Simulation summary

## chromium molybdenum nitride (Cr2Mo2N5) in I4/mmm
r2SCAN results
formation energy: -0.58 eV/atom

## potassium chromium fluoride (K2CrF5) in P4/mmm
r2SCAN+U results
formation energy: -3.11 eV/atom

## yttrium scandium selenide (YScSe3) in P6_3/mmc
r2SCAN+rVV10 results
formation energy: -1.93 eV/atom

## Sr2IrVO6 in Fm-3m
r2SCAN results
formation energy: -2.45 eV/atom

## lanthanum zinc germanide (La2ZnGe) in Amm2
r2SCAN results
formation energy: -0.68 eV/atom

## barium lutetium ruthenium germanide (BaLuRu4Ge4) in P4/mmm
r2SCAN results
formation energy: -0.57 eV/atom

## Y6FeTe2 in P-62m
PBE results
formation energy: -0.63 eV/atom

## rubidium magnesium sulfide (Rb2MgS2) in Ibam
HSEsol results
formation energy: -1.41 eV/atom

## Cs2NaFeF6 in Fm-3m
r2SCAN+U results
formation energy: -2.96 eV/atom

## potassium bismuth titanium oxide (KBiTi2O6) in P4mm
r2SCAN+rVV10 results
formation energy: -2.72 eV/atom

## rubidium nickel oxide (RbNi6O11) in P31m
r2SCAN+rVV10 results
formation energy: -1.04 eV/atom

## BaGaGe in P-6m2
r2SCAN+rVV10 results
formation energy: -0.66 eV/atom

## CePt3Cr4O12 in Im-3
r2SCAN+U results
formation energy: -1.91 eV/atom

## Cu-Al compound CuAl in Pm-3m
r2SCAN results
formation energy: -0.17 eV/atom
lab value: CuAl (C2/m): formation enthalpy -9.5 kcal/mol (298 K)

## lithium lanthanum platinum arsenide (Li2LaPt2As2) in R-3m
r2SCAN results
formation energy: -1.06 eV/atom

## beryllium selenide (BeSe) in P6_3mc
HSEsol results
formation energy: -0.96 eV/atom

## L12 Al3Ho
PBE results
formation energy: -0.42 eV/atom

## La4O4Se3 in Amm2
HSE06+D3 results
formation energy: -3.09 eV/atom

## scandium iridium beryllium boride (Sc2Ir5BeB2) in P4/mbm
PBE results
formation energy: -0.81 eV/atom

## LiYAu2As2 in P-3m1, no spin
r2SCAN results
formation energy: -0.77 eV/atom

## cobalt phosphide (Co9P) in P4/m
r2SCAN results
formation energy: 0.01 eV/atom

## magnesium chromium technetium oxide (Mg3Cr2Tc3O12) in R3
r2SCAN+U results
formation energy: -2.28 eV/atom

## wurtzite SeZn
r2SCAN results
formation energy: -0.85 eV/atom
lab value: SeZn (zincblende, F-43m): formation enthalpy -163.2 kJ/mol (300 K)

## La-Pt-Au compound LaPtAu in F-43m
r2SCAN results
formation energy: -0.60 eV/atom

## thorium cobalt phosphide (ThCo2P2) in P4/nmm
r2SCAN results
formation energy: -1.04 eV/atom

## simple hexagonal Sn
r2SCAN results
formation energy: 0.14 eV/atom
lab value: Sn (grey, Fd-3m): formation enthalpy -2.1 kJ/mol (298 K)

## Cs3Sr2MgBi3 in Cmme
r2SCAN+rVV10 results
formation energy: -0.80 eV/atom

## O12P2V5 in P-1
r2SCAN results
formation energy: -2.55 eV/atom

## CaO4 in C2
r2SCAN results
formation energy: -1.11 eV/atom

## zirconium iron beryllium germanide (Zr3Fe3BeGe2) in P-62m
PBE results
formation energy: -0.50 eV/atom

## potassium iron ruthenium oxide (KFe4RuO8) in P-31m
r2SCAN+U results
formation energy: -1.56 eV/atom

## manganese chromium iodide (Mn2CrI6) in Pnnm
r2SCAN+U+rVV10 results
formation energy: -0.69 eV/atom